Computed values

HSE06 predicts that the (001) surface plane of scheelite-type barium molybdate(VI) [I4₁/a, No. 88] (d_slab = 12.6 Å) has a surface formation energy of 0.4 J/m2.
mBEEF gives Y₂GeAs(001) [Cmcm, No. 63] (d_slab = 7.9 Å) (remark: doubtful: it includes the strain energy of another functional's geometry) a surface formation energy of 1.2 J/m2.
r2SCAN gives the (010) surface of W2NiB2 [Immm] (9.1 Å film) a surface formation energy of 3.3 J/m2.
r2SCAN gives SrAgBi(112̄0) [P6₃mc, No. 186] (d_slab = 7.3 Å) (remark: doubtful: it includes the strain energy of another functional's geometry) a surface formation energy of 0.7 J/m2.
r2SCAN+SOC gives the (10-10) surface of Mg3Y3Au2Cu [P-62m] (13.0 Å film) (remark: doubtful: it includes the strain energy of another functional's geometry) a surface formation energy of 1.3 J/m2.
PBEsol predicts that TaNi₄Ga(100) [C2/m, No. 12] (d_slab = 8.5 Å) has a surface formation energy of 2.1 J/m2.
PET-MAD-S 1.6 (machine-learned potential) gives Li₂AcBS₄(100) [I4̄2m, No. 121] (d_slab = 6.3 Å) a surface formation energy of 0.7 J/m2.
HSE06 gives TiNb₃CN₃(112̄0) [R3m, No. 160] (d_slab = 4.6 Å) (remark: doubtful: it includes the strain energy of another functional's geometry) a surface formation energy of 2.8 J/m2.
LDA gives the (100) surface of TaPd2Cu [I4/mmm] (7.7 Å film) (remark: doubtful: it includes the strain energy of another functional's geometry) a surface formation energy of 2.6 J/m2.
optB88-vdW predicts that Ca₃Pt₂In₃(101̄0) [P6̄2m, No. 189] (d_slab = 19.1 Å) (remark: doubtful: it includes the strain energy of another functional's geometry) has a surface formation energy of 1.0 J/m2.
HISS predicts that Ta₃Cu₂Al₃(112̄0) [P3m1, No. 156] (d_slab = 8.7 Å) (remark: doubtful: it includes the strain energy of another functional's geometry) has a surface formation energy of 1.9 J/m2.
PET-OMat-S (machine-learned potential) gives CoCrP₂(010) [P2₁/m, No. 11] (d_slab = 7.7 Å) a surface formation energy of 1.8 J/m2.